Simulation summary

Compound & Space group & Functional & Remark & Highest Γ-point phonon frequency [cm⁻¹] \\
\hline
TaPd & P4/mmm & optB88-vdW & without LO-TO splitting & 174 \\